First-principles data

Compound & System & Functional & Remark & Isotropic Si-29 hyperfine coupling of the atom with the most spin (charge state -1) [MHz] \\
\hline
O vacancy near an interface of the HfO2/SiO2/Si(110) stack & Si(110)/a-SiO2 interface 1, upper Si face, 0.2 Å inside the SiO2, site with 2 nearest-neighbor Si & HSE06 hybrid DFT & one site in one model; this method missed its lab check & -305.7 \\